Calculated properties

* ordered Zr0.8Ti0.2Mg (#123), under biaxial strain of +1% in the (001) plane: GGA-PBEsol volume 20.7 Å³ per atom